compound & symmetry & method & remark & formation energy referenced to the Fm$\bar{3}$m phases of FeCo$_2$Ge and FeCo$_2$Si [meV per atom] \\
\hline
Co$_8$Fe$_4$Ge$_3$Si & Pm$\bar{3}$m & MS2 & doubtful: it includes the strain energy of another functional's geometry & 1.400 \\
Co$_8$Fe$_4$GeSi$_3$ & Pm$\bar{3}$m & MS2 & doubtful: it includes the strain energy of another functional's geometry & 1.710 \\